## Ir3 La1 Zn2 [P6/mmm]
DFT-PBEsol results
average DOS within approximately ±0.4 eV of the Fermi level: 0.848 states/eV per atom

## C1 Ge3 Si6 [Imm2]
MVS results
remark: doubtful: the average over energy may be far from the value at the Fermi level itself, and can even change the other way
average DOS within approximately ±0.4 eV of the Fermi level: 0.038 states/eV per atom

## Pt2AgGa [P4/mmm], Al substituting for Ga, 1 in 8
r²SCAN+SOC results
average DOS within approximately ±0.4 eV of the Fermi level: 0.246 states/eV per atom

## Ga1 In2 Mg7 [P3m1]
DFT-r2SCAN results
average DOS within approximately ±0.4 eV of the Fermi level: 0.339 states/eV per atom